Computed values

* amorphous InGaZnO4 with 6.9 OH groups/nm², surface Ga atom (bonded to 3 O, and to O of the adsorbate; 1.0 Å below the adsorbate-free surface's top heavy atom) beside adsorbed atomic O, adsorption density 0.86 nm⁻²: HSE06 ΔSCF on r²SCAN+rVV10 geometries (remark: its lab check passed, but had no case like this; one small patch, and a learned potential made the glass; the surface is metastable, as it has a lower form; its calibration, in a metal, may not carry over; a bond of the surface opens) core-level Ga 2p3/2 binding energy (from the vacuum level of the adsorbate-free surface, calibrated to one measured line) 1122.29 eV